{"formula": "UPdGe", "sg": "Pnma", "case": "(001) surface, ending in PdGe over U", "xc": "r²SCAN", "U magnetic moment (topmost sites, within atomic spheres) [Bohr magnetons]": 2.53}
{"formula": "C14H20CuN4O12Zn", "sg": "No. 2", "case": "(-111) surface, outermost layer H, subsurface H, O, H2O2, H and C2H", "xc": "r²SCAN+rVV10", "Cu magnetic moment (topmost sites, within atomic spheres) [Bohr magnetons]": 0.63}
{"formula": "Ba1 F7 Mg1 Mn1", "sg": "No. 14", "case": "(010) surface, outermost layer F, subsurface F (out of 3 F), 2 F (out of 3 F) and Mg", "xc": "r²SCAN+U", "Mn magnetic moment (topmost sites, within atomic spheres) [Bohr magnetons]": 3.15}
{"formula": "Bi4 O11 Ru2", "sg": "No. 2", "case": "(001) surface, outermost layer half a plane of O, subsurface O", "xc": "r²SCAN", "Ru magnetic moment (topmost sites, within atomic spheres) [Bohr magnetons]": 1.15}
{"formula": "Fe1 Ge1 Ta1", "sg": "No. 62", "case": "(101) surface, outermost layer TaGe, subsurface Ta", "xc": "r²SCAN", "Fe magnetic moment (topmost sites, within atomic spheres) [Bohr magnetons]": 2.79}
{"formula": "Yb2MgS4 thiospinel", "case": "(110) surface, outermost layer half a plane of YbS2, subsurface YbMgS2", "xc": "r²SCAN", "Yb magnetic moment (topmost sites, within atomic spheres) [Bohr magnetons]": 0.51}
{"formula": "La3 O6 V1", "sg": "No. 36", "case": "(100) surface, outermost layer half a plane of O, subsurface La, half a plane of O and LaVO2", "xc": "r²SCAN+U", "V magnetic moment (topmost sites, within atomic spheres) [Bohr magnetons]": 1.45}
{"formula": "SrNi2(AsO4)2", "sg": "R-3", "case": "(01-12) surface, ending in O over Ni", "xc": "r²SCAN+U", "Ni magnetic moment (topmost sites, within atomic spheres) [Bohr magnetons]": 1.64}